Calculations on Ca2 Cu3 Ge4 Zn1 (space group P$\bar{4}$m2, tetragonal) with DFT (PBEsol) yield a density of states within about 0.4 eV of the Fermi energy of 0.320 states/eV per atom. With DFT-LDA, we obtain for a selenium atom occupying a bromine lattice site in a sheet of Br3 Sc1 (16.7% Se substitution) a net magnetic moment of the simulation cell (spin only) of 1 μ_B and a maximum site-projected spin moment of 0.323 μ_B. With r2SCAN meta-GGA, we obtain for Br5 Cs3 Li2 (space group Imm2, orthorhombic) a calculated largest energy gap near the Fermi level of 5.078 eV and a calculated HOMO-LUMO energy gap ΔE$_{HL}$ of 5.078 eV. With HSE12s, we obtain for an Ag2 Co1 Cu3(11$\bar{2}$0) slab (space group P$\bar{3}$m1, trigonal) (8.0-Å-thick slab) (remark: doubtful: the cells may be in different spin or electronic states, so their differences needn't come from the stated change) a density of states within about 0.2 eV of the Fermi energy of 0.291 states/eV per atom, a spin polarization near E$_{F}$ of 0.20 % and a maximum site-projected spin moment of 2.604 μ_B.